Calculated properties

* SrCuSe2 (space group P4/mmm): TPSS density of states N(E) averaged over approximately E_F ± 0.2 eV 0.294 states/eV per atom, average v_F 7.251 10⁵ m/s
* C2H2N2Se (space group Pnma): r²SCAN+D3(BJ) electron effective mass m* 1.63 m_e
* SnSrCu2Se4 (space group I-42m), at p = 6 GPa: r²SCAN volume strain ε_V -11.74 %
* InBi4Se7 (space group P-3m1), +1% biaxial strain in the (0001) plane: r²SCAN+D3(BJ) (remark: doubtful: the average over energy may be far from the value at the Fermi level itself, and can even change the other way) density of states N(E) averaged over approximately E_F ± 0.4 eV 0.241 states/eV per atom
* AlZn2Ca4 (space group R-3m): r²SCAN a-axis length 5.164 Å, unit cell dimension c 25.36 Å, density ρ 2.705 g/cm^3, average distance from each atom to its closest neighbor 3.143 Å
* ZnWO4 (zinc tungstate) (space group Pnc2): GGA-PBEsol energy relative to the ordered P2/c structure 60.54 meV atom⁻¹
* Cd6SSe4Te (space group P3m1): Stillinger-Weber (force field) (remark: without LO-TO splitting) top zone-centre optical mode 353 cm^-1
* Ni3Ti (space group P21/m): GGA-PBEsol formation energy -0.4 eV/atom [measured: Ni3Ti (P63/mmc): formation enthalpy = -140.3 kJ/mol]
* Pd2VZrSi4 (space group Pmmm): r²SCAN density of states N(E) averaged over approximately E_F ± 0.2 eV 0.475 states/eV per atom
* Sc5Co4Sb (space group P4/mmm), no spin: PBEsol+SOC density of states N(E) averaged over approximately E_F ± 0.4 eV 0.587 states/eV per atom, total energy with respect to the ferromagnetically initialised solution 2.93 meV per Co atom
* In5Sb3S (space group P63/mcm), lattice parameters set to Sc5Sb3S values: GGA-PBEsol density of states N(E) averaged over approximately E_F ± 0.4 eV 0.415 states/eV per atom
* Ta2Nb2C5 (space group Cm), -2.4% biaxial strain in the (001) plane: GGA-PBEsol volume 11 Å^3/atom
* PbBeNa2P2 (space group P3m1): GGA-PBEsol formation energy -0.3 eV/atom
* NbTiC (space group P-3m1), P-3m1 ordering, 12% unlike pairs: vdW-DF-cx density of states N(E) averaged over approximately E_F ± 0.4 eV 0.766 states/eV per atom
* WZr6Sb2 (space group P-62m): r²SCAN volume 22 Å^3/atom
* chalcopyrite CdSiAs2 (space group I-42d): PBEsol0 calculated minimum direct band gap 1.994 eV [measured: band gap = 1.55 eV (chalcopyrite, at Γ)]